Simulation summary

Calculations on an O atom (bonded to 1 In, 1 Ga and 1 Zn; 3.56 Å from the defect) at an O vacancy (charge +2; the missing O was bonded to 1 In and 3 Zn; nearest metals In at 2.2 Å, Zn at 2.3 Å, Zn at 2.4 Å, Zn at 2.5 Å and Ga at 3.6 Å) in InGaZnO$_{4}$ (amorphous, low density, 5.24 g/cm³) with DFT-r2SCAN (remark: not checked against measurements; a learned potential made the glass; includes a lasting rearrangement of the glass; without the cell's charged background, about 0.2 eV higher per unit of positive charge; with the core hole its sign may differ) yield an initial-state oxygen 1s core-electron binding energy minus its mean value in the film without defects of -0.46 eV and a change in the atom's initial-state O 1s binding energy on introducing the defect of 0.15 eV.

With RPBE on rescaled rev-vdW-DF2 geometries, we obtain for stepped Mo(321) with one Mo atom at a depth of 0.7 Å replaced by Si (remark: the same calculation in rev-vdW-DF2 missed its lab check on pure metals) a substitution energy of Si for Mo relative to bulk Si and bulk Mo of -1.43 eV and an E$_{seg}$ (vs. equivalent site 4.0 Å deep, negative when this site is preferred) of -1.08 eV.

Calculations on the etch step (*C)SiH3 + H(g) → *C• + SiH4(g) (H• breaking the last Si-C back bond, from the Si side; once the site has reacted with 2 H2) on (0001) face of 4H-SiC with one hydrogen atom bonded to every surface silicon atom (A$_{cell}$ = 0.98 nm²) with rev-vdW-DF2//r2SCAN+rVV10 (remark: not checked against measurements; may include the relief of strain in an etched pit; on the hexagonally stacked one of this polytype's two terraces; other bonds change too) yield a net energy change from isolated reactants to isolated products of -2.10 eV, an energy change on forming the adsorbed products from the separated reactants of -2.38 eV and a desorption energy of the gas-phase product of 0.28 eV.

With ωB97M-V//ωB97X-D3(BJ), we obtain for the gas-phase dissociative electron attachment e⁻ + Mo(NtBu)2(NH2)2 → Mo(NtBu)2(NH2) + NH2⁻ (remark: not checked against measurements) a thermodynamic threshold energy at 0 K of 2.88 eV.

With r2SCAN+rVV10, we obtain for a free-standing Hf$_{0.5}$Zr$_{0.5}$O$_{2}$ slab (parent phase: monoclinic P21/c, orientation: ($\bar{1}$11), cation layers: 6) (clean (2×1) slab, Hf planes alternating with Zr planes) (remark: not checked against measurements) a mean cation Bader charge Q$_{B}$ in cation layer 1 from the surface, averaged over the upper and lower faces of 2.63 e, a mean cation Bader charge Q$_{B}$ in cation layer 2 from the surface, averaged over the upper and lower faces of 2.67 e and a mean cation Bader charge Q$_{B}$ in cation layer 3 from the surface, averaged over the upper and lower faces of 2.67 e.

With ωB97M-V//ωB97X-D3(BJ), we obtain for the gas-phase dissociative ionization e⁻ + AlPhCl2 → AlCl2 + Ph⁺ + 2 e⁻ (remark: not checked against measurements) a thermodynamic threshold energy at 0 K of 12.20 eV.

Calculations on CH3I adsorbed on Co/Si-terminated CoSi2(110) with rev-vdW-DF2 yield a change in zero-point energy upon adsorption of 0.02 eV, a net atoms-in-molecules (AIM) charge of the adsorbate of 0.13 e, an adsorption-induced work function change at a coverage of one adsorbate per 1.21 nm² of -0.64 eV and a maximum harmonic vibrational wavenumber of the adsorbate of 3103 1/cm.

Calculations on Ru(acac)2(ad) + H(ad) → Ru(acac)(ad) + acacH(ad) on the (10$\bar{1}$1) face of ruthenium (Hacac: acetylacetone (enol), acac: acetylacetonate) with harmonic transition-state theory on r2SCAN+rVV10//rev-vdW-DF2 (remark: the same calculation in rev-vdW-DF2 missed its lab check on barriers; close to its periodic image, so may depend on the cell's size; only an estimate, as no saddle converged) yield a log10 of the reverse reaction rate per site in s⁻¹ at unit coverages and 300 °C of 0.0.

Calculations on the gas-phase ion-pair formation e⁻ + C2H3F → CH2=CF⁺ + H⁻ + e⁻ (parent molecule: fluoroethylene) with ωB97M-V//ωB97X-D3(BJ) (remark: not checked against measurements) yield a thermodynamic threshold energy at 0 K of 12.67 eV.

Calculations on a perovskite SrTiO$_{3}$ supercell of 4 formula units with 2 Ti replaced by Nb and 1 Sr removed (most stable configuration found, fully relaxed, C2 symmetry, pseudocubic a ≤ b ≤ c) with DFT-PBEsol (remark: not checked against measurements; omits the quantum motion that keeps real SrTiO3 non-polar; includes local shifts around the defects) yield an average polar displacement of Ti along a of 0.000 angstrom, a mean polar off-centring of titanium along the b axis of 0.000 angstrom and a c component of the average Ti polar displacement of 0.108 angstrom.

With r2SCAN+rVV10, we obtain for the etch step (*O)2Si(CH3)2 + H2O(g) → (*O)2Si(CH3)(OH) + CH4(g) (H2O replacing CH3) on SiO$_{2}$ (amorphous, Si-CH$_{3}$ coverage 4.1 nm⁻²) (attack on the 1.85 Å bond of the Si with pre-reaction bonds to O (1.64, 1.65 Å) and C (1.84, 1.85 Å), in a cell of 1.45 nm²) (remark: may include the release of crowding strain; one patch of a glass that a learned potential made; one site of one small amorphous model) a ΔZPE of reaction (isolated reactants to isolated products) of 0.03 eV.

With LAK, we obtain for anti-CdI2-type Ti$_{2}$O (r2SCAN-relaxed structure) a ⟨v$_{F}$⟩ of 4.91 ×10⁵ m/s.

Calculations on a (11$\bar{2}$4)-oriented hexagonal Co surface (space group No. 194) (miscut from (0001), without reconstruction) with DFT-PBEsol (remark: not checked against measurements) yield a surface energy σ of 3.1 J/m2. In the lab, Co (phase not stated) shows a mean surface energy of 2.282 J/m² (high temperature, printed temperature unit doubtful).

Calculations on a perovskite (BaTiO$_{3}$)_8 cell with N occupying 1 and F occupying 1 of the O positions (clamped single-domain crystal at 0 K, lowest-energy atomic arrangement found, optimized at zero stress, space group Cm, referred to pseudocubic axes a ≤ b ≤ c) with DFT (LDA) (remark: the same calculation in r2SCAN+rVV10 missed its lab check; seems to include a switch that may be irreversible; the cell is polar, so this may be a frozen ferroelectric's response) yield a b-axis relative permittivity between −1 and +1 MV/cm of 184, an induced polarisation along the b axis at 1 MV/cm, in the stiffer sense of 13.24 μC/cm2, a dielectric energy density at 1 MV/cm applied in the less easily polarised sense of the b axis of 4.56 J/cm³, an electric-field-induced polarisation under 1 MV/cm in the more polarisable sense of the b axis of 19.23 μC/cm2 and a stored energy density U under an electric field of 1 MV/cm in the more polarizable sense along b of 4.83 J/cm³.

Calculations on the ligand transfer F* + SiCl3(CH3) → Cl* + SiFCl2(CH3), which hands Cl to a top Al atom (originally bonded to 3 O and 3 F) on fluorinated α-phase Al$_{2}$O$_{3}$(0001) with 15.3 F per square nanometre (1.37 nm² slab cell) with RPBE//r2SCAN+rVV10 (remark: not checked against measurements) yield an adsorption energy before reaction (negative if bound) of 0.18 eV and a reaction energy with the surface in its lowest-energy configuration found, separated reactants to separated products of 0.85 eV.

Calculations on the gas-phase ion-pair formation e⁻ + HfCpBr → HfCp⁺ + Br⁻ + e⁻ with ωB97M-V//ωB97X-D3(BJ) (remark: not checked against measurements; a ground state's spin is unsure; spin-contaminated) yield a thermodynamic threshold energy at 0 K of 7.49 eV.

With r2SCAN on r2SCAN+rVV10 geometries, we obtain for a free-standing (011) film of 8 cation layers cut from polar orthorhombic (Pca21) ZrO2 (polar axis c, with 1 × (3 O replaced by 2 N) on each face per 38 Å² cell) (remark: not checked against measurements) a polymorph energy of the bulk from which the slab was cut, measured from the monoclinic (P21/c) bulk of 50.0 meV per cation.

Calculations on an isolated system of one neutral fluorine atom and one neutral cesium atom (lowest state found, referenced to the free atoms) with scalar-relativistic r2SCAN (remark: not checked against measurements) yield an interaction energy ΔE$_{int}$ at 0.5 Å of 958.0 eV, an interaction energy ΔE$_{int}$ at 0.6 Å of 552.6 eV, an interaction energy ΔE$_{int}$ at 0.7 Å of 341.0 eV, an interaction energy ΔE$_{int}$ at 0.8 Å of 212.1 eV, an interaction energy ΔE$_{int}$ at 0.9 Å of 128.7 eV and an interaction energy ΔE$_{int}$ at 1 Å of 77.02 eV.

With detailed balance with unit sticking on rev-vdW-DF2, we obtain for cyclo[CH(SiH3)CHCHCHCH] adsorbed on Si/Ti-terminated C54-TiSi2(131) (axes a < b < c) (remark: this method missed its lab check on binding energies) a log10 k$_{des}$(200 °C) in s⁻¹ of -6.0, a log10 k$_{des}$(300 °C) in s⁻¹ of -1.6 and a log10 k$_{des}$(400 °C) in s⁻¹ of 1.5.

Calculations on the Al adatom on Al/Ru-terminated Os2Al3-type Ru2Al3(110) (ideal cut) with DFT-PBEsol (remark: the same calculation in r2SCAN missed its lab check on pure metals' adatoms; this ideal face wouldn't be stable in equilibrium; uses lower magnetic states in which it wasn't relaxed) yield a diffusion barrier E$_{m}$ along [$\bar{1}$10] of 1.11 eV.

With LAK with a full core hole on r2SCAN geometries, we obtain for an O atom (neighbours In at 2.07 Å (which has 6 O), In at 2.09 Å (6 O), In at 2.12 Å (5 O)) in amorphous In-Ga-Zn oxide (In:Ga:Zn = 1:2:1) (defect-free, quenched sample 1, 1 eV broadening, energy scale calibrated to ZnO's measured peak) (remark: not checked against measurements; a learned potential made the glass) an oxygen K-edge photoabsorption cross section at peak 1 of 3 of 1.05 Mb, a X-ray absorption cross-section σ at the 2nd of 3 O K-edge peaks of 0.80 Mb and an O K-edge XANES peak cross-section (peak 3 of 3) of 0.44 Mb.

Calculations on the gas-phase ligand exchange GeCl4 + BH3 → GeHCl3 + BH2Cl with PW6B95-D3(BJ)//ωB97X-D3(BJ) (remark: not checked against measurements) yield an enthalpy of reaction at 298 K of -42.9 kJ mol⁻¹.

With HSE06-D3(BJ)//r2SCAN+rVV10 with a CCSD(T) cluster correction, we obtain for the etch step (*Si)3Si(CH3) + HCl(g) → (*Si)2SiCl(CH3) + *SiH (HCl breaking the Si-Si back bond) on CH$_{3}$-passivated Si(111) with one CH$_{3}$ per outermost Si atom (A$_{cell}$ = 1.15 nm²) (remark: not checked against measurements) a reactant adsorption energy (negative if bound) of -0.13 eV and a ΔE$_{rxn}$ from isolated reactants to product of 1.01 eV.

With DFT-HSE06, we obtain for interstitial H near the interface of amorphous HfO2 on amorphous InGa3Zn2O8 (0.2 Å into the amorphous InGa3Zn2O8 from interface 1, bonded to 1 O at charge +1, bonded to 1 Hf + 1 Zn at charge -1) (remark: one site in one model; a metastable level; this method missed its lab check; includes rebonding) a vertical charge transition level above the VBM of amorphous InGa$_{3}$Zn$_{2}$O$_{8}$ (charge -1 → 0) of 0.87 eV, a structural relaxation energy after vertical charging, q = -1 to q = 0 of 1.33 eV and a mass-weighted atomic displacement on charge capture or emission, ΔQ (0/-1) of 13.8 amu^½ Å.